First-principles data

When Ba4ZrO6 (space group R-3c, No. 167) is calculated with r2SCAN, the lattice thermal conductivity along a at 300 K by the Boltzmann equation in r2SCAN is 1.75 W/(m K), the lattice thermal conductivity along b at 300 K by the Boltzmann equation in r2SCAN is 1.75 W/(m K), the lattice thermal conductivity along c at 300 K by the Boltzmann equation in r2SCAN is 2.67 W/(m K), the free path beyond which half of the heat is carried at 300 K by the Boltzmann equation in r2SCAN is 12.1 nm, the mean lattice thermal conductivity with one isotope of each element at 300 K by the Boltzmann equation in r2SCAN is 2.06 W/(m K) and the share of the heat-carrying phonons' scattering that is by four-phonon collisions at 300 K by the Boltzmann equation in r2SCAN is 10.6 %.
When LiTi3O6 (space group Cm, No. 8) (double counting: fixed, bands: r2scan, kelvin: 600) is calculated with r2SCAN+DMFT at 600 K with a fixed double counting, paramagnetic, with an assumed rate for phonons (remark: with mostly assumed scattering), the paramagnet's resistivity at 600 K by DMFT is 404 μΩ cm and the paramagnet's Seebeck coefficient at 600 K by DMFT is -42.5 μV/K.